Calculated properties

With HSE06-D3//r²SCAN+rVV10, we obtain for SiH₂I₂ on OH/H-terminated Si(100)-(2×1), one of each per dimer, with the OH groups all on one side of the dimer row (coverage 0.85 per nm², intact) (remark: not checked against measurements) a ΔE_ads (negative means binding) of -0.69 eV.

Calculations on NMe3 adsorbed on Ru(0001), with a full layer of H in fcc hollows (coverage 0.99 per nm², intact) with rev-vdW-DF2 (remark: not checked against measurements) yield a ΔE_ads (negative means binding) of -0.61 eV.

With ωB97M-V//r²SCAN+rVV10, we obtain for H2S adsorbed on α-cristobalite SiO2(101) with 4.9 OCH3 per nm² (coverage 0.61 per nm², intact) (remark: not checked against measurements; distant slab atoms move, so it may depend on the cell's size) a ΔE_ads (negative means binding) of -0.31 eV.

Calculations on acetylacetone (enol) adsorbed on amorphous Al2O3 with 7.2 OH per nm² (coverage 0.90 per nm², intact) with ωB97M-V//r²SCAN+rVV10 (remark: not checked against measurements; one small patch, and a learned potential made the glass; the surface is metastable, as it has a lower form) yield a ΔE_ads (negative means binding) of -1.51 eV.